Computed values

| crystal | space group | method | result |
|---|---|---|---|
| NaUO₅C | Pmn2₁ | hybrid DFT (HSE06) | theoretical least direct gap 3.46 eV |
| Sb₂OSeS | C2/m | GW (G0W0@r2SCAN) | theoretical least direct gap 1.85 eV; quasiparticle weight at valence top 0.77; quasiparticle weight at conduction bottom 0.79; theoretical band gap with spin-orbit coupling 1.79 eV; theoretical least direct gap with spin-orbit coupling 1.79 eV |
| CuBaP | Cmcm | hybrid DFT (HSE06) | theoretical least direct gap 0.58 eV; theoretical band gap with spin-orbit coupling 0.38 eV; theoretical least direct gap with spin-orbit coupling 0.55 eV |
| InNiAg₂F₈ | P2/m | hybrid DFT (HSE06) | theoretical least direct gap 0.33 eV |